Calculated properties

According to DFT-r2SCAN, cleavage along the (100) plane of cubic BaSnO3 [Pm-3m] (cubic perovskite structure, cut between atomic planes 2.07 Å apart, with Ba and O outermost on one side and Sn and O on the other) has a cleavage stress σ at an opening of 0.15 Å (unrelaxed) of 12.9 GPa, a cleavage stress σ at an opening of 0.3 Å (unrelaxed) of 18.0 GPa, a cleavage stress σ at an opening of 0.41 Å (unrelaxed) of 18.7 GPa, a cleavage stress σ at an opening of 0.45 Å (unrelaxed) of 18.6 GPa, a cleavage stress σ at an opening of 0.6 Å (unrelaxed) of 17.8 GPa and a cleavage stress σ at an opening of 0.8 Å (unrelaxed) of 15.1 GPa.
According to DFT-r2SCAN, cleavage on the (001) plane of Ti2N [P42/mnm] (anti-rutile-type structure, cut between atomic planes 1.51 Å apart, with Ti and N outermost on both sides) (remark: r2SCAN probably overstates the clean faces' magnetism) has a cleavage stress σ at an opening of 1.4 Å (unrelaxed) of 22.9 GPa, a cleavage stress σ at an opening of 1.9 Å (unrelaxed) of 8.39 GPa, a cleavage stress σ at an opening of 2.6 Å (unrelaxed) of 3.10 GPa and a cleavage stress σ at an opening of 3.6 Å (unrelaxed) of 0.96 GPa.